DFT results

With LAK on r²SCAN geometries, we obtain for an In atom (neighbours O at 2.05, 2.09, 2.11, 2.13 and 2.16 Å; nearest metal Zn at 3.07 Å; 2.3 Å from the defect) at an O vacancy (charge +2; the missing O was bonded to 3 In and 1 Ga; nearest metals In at 2.2 Å, In at 2.3 Å, Ga at 2.3 Å, In at 2.7 Å and In at 3.4 Å) in amorphous InGaZnO4 (cooled at 270 K/ps) (remark: such values missed their lab check, which had only other elements; a learned potential made the glass; the structure isn't a minimum in HSE06) a quadrupole coupling constant C_Q of ¹¹⁵In of 286 MHz and a quadrupolar asymmetry parameter ηQ of 0.27.